According to PBE+D3(BJ), InGaBAl₃P₆ in Cm, #8 (remark: doubtful: it includes the strain energy of another functional's geometry) has an energy of mixing ΔE_mix (reference states: InGa₂Al₃P₆ and InB₂Al₃P₆, both in space group Cm) of 28.83 meV/atom.